According to r2SCAN on r2SCAN+rVV10 geometries, intact adsorbed ClF3 on amorphous HfO2 with 6.7 F atoms/nm² (coverage 0.84 per nm²) (remark: one small patch, and a learned potential made the glass; the surface is metastable, as it has a lower form; partly dissociated, with a bond stretched by over 18%; at best metastable, as a reacted form is lower) has an E_vac(with adsorbate) − E_vac(without adsorbate) of 0.28 eV.

At the r2SCAN on r2SCAN+rVV10 geometries level, intact adsorbed MeCHO on (001)-oriented anatase TiO2 after surface hydroxylation (4.7 × 10¹⁴ terminal OH groups/cm²) (coverage 0.78 per nm²) (remark: the real surface's full reconstruction is left out; at best metastable, as a reacted form is lower) shows an E_vac(with adsorbate) − E_vac(without adsorbate) of -0.75 eV.